We ran r2SCAN meta-GGA on Eu2RhPd (No. 225) and found that its crystallographic density Dx is 9.58 g/cm³, its formation energy with respect to competing phases is 92 meV/atom, its cohesive energy Ec is 3.96 eV atom⁻¹ and its DOS at the Fermi level is 2.04 per eV per atom. When LaMg2H7 (No. 92) is calculated with r2SCAN meta-GGA, the crystallographic density Dx is 3.38 g/cm³, the formation energy with respect to competing phases is 0 meV/atom and the cohesive energy Ec is 2.80 eV atom⁻¹. When it is measured, the density is 3.349 g/cm³.